compound & space group & method & ΔH$_f$ [eV per atom] \\
\hline
MoNaKO$_4$ & Pnma, orthorhombic & HSE06 & -2.08 \\